Simulation summary

crystal  symmetry  system  functional  Seebeck coefficient (1e+18 cm⁻³ doping, 900 K) [uV/K]  Seebeck coefficient (1e+19 cm⁻³ doping, 900 K) [uV/K]  Seebeck coefficient (1e+20 cm⁻³ doping, 900 K) [uV/K]  Seebeck coefficient (1e+21 cm⁻³ doping, 900 K) [uV/K]
BaCa3Si10O6N12  P1  holes  HSE06 + spin-orbit coupling  722  524  326  136
K2NiF4-type Sr2HfO4  -  hole-type charge carriers  HSE06 + spin-orbit coupling  812  614  416  227